[PBEsol] FeSb (Cmcm), -2.4% biaxial strain in the (001) plane, other dimensions held: electronic density of states near the Fermi level (within about 0.4 eV) = 0.805 states/eV per atom, largest local spin magnetic moment μ_spin = 1.253 μ_B, strain-induced change in total energy = 18.80 meV per atom, average in-plane stress (tensile positive) = -7.862 GPa
[PBE+D3(BJ)] Zr3TaTe8 (P2/m) (remark: doubtful: the average over energy may be far from the value at the Fermi level itself, and can even change the other way): electronic density of states near the Fermi level (within about 0.4 eV) = 0.435 states/eV per atom
[PBEsol] YScTa2Ga4As4 (C222): electronic density of states near the Fermi level (within about 0.4 eV) = 0.429 states/eV per atom
[PBE] Nb2TiN3 (P2/m): electronic density of states near the Fermi level (within about 0.4 eV) = 0.479 states/eV per atom
[revPBE] InCuO (Aem2): electronic density of states near the Fermi level (within about 0.4 eV) = 0.192 states/eV per atom
[PBEsol] TiV2NbO8 (Cmm2), +1.5% shear strain between [001] and [100]: electronic density of states near the Fermi level (within about 0.4 eV) = 0.387 states/eV per atom, spin polarization P close to the Fermi level = 88.44 %, largest local spin magnetic moment μ_spin = 1.415 μ_B
[PBEsol] Ti2NbN3 (Pmmm): electronic density of states near the Fermi level (within about 0.4 eV) = 0.426 states/eV per atom
[r²SCAN] NbWSe4 (C2/m), +2% biaxial strain in the (100) plane (remark: doubtful): electronic density of states near the Fermi level (within about 0.4 eV) = 0.430 states/eV per atom
[RPBE] spinel Co3S4, +1.5% biaxial strain in the (001) plane: electronic density of states near the Fermi level (within about 0.4 eV) = 0.693 states/eV per atom
[LDA] Sn2Re2SeTe7 (P3m1): electronic density of states near the Fermi level (within about 0.4 eV) = 0.649 states/eV per atom
[LDA] TeSe3 (Cmmm): electronic density of states near the Fermi level (within about 0.4 eV) = 0.568 states/eV per atom
[PBEsol] MnFeNi2P2 (Pmn2_1), +2% biaxial strain in the (001) plane, other dimensions held: electronic density of states near the Fermi level (within about 0.4 eV) = 0.704 states/eV per atom, spin polarization P close to the Fermi level = -48.72 %, largest local spin magnetic moment μ_spin = 1.970 μ_B, strain-induced change in total energy = 10.90 meV per atom, average in-plane stress (tensile positive) = 8.163 GPa